amorphous ternary oxide containing indium and gallium in a mole ratio of 1 to 2, Ga atom (bonded to 4 O; 3.74 Å from the defect) at an O vacancy (charge +2; the missing O was bonded to 4 In; nearest metals In at 2.0 Å, In at 2.2 Å, In at 2.5 Å, Ga at 3.2 Å and In at 3.5 Å)
functional: r2SCAN
remark: such values missed their lab check; a learned potential made the glass; includes a lasting rearrangement of the glass
quadrupole coupling C_Q of ⁷¹Ga: 17.0 MHz
field-gradient asymmetry η: 0.81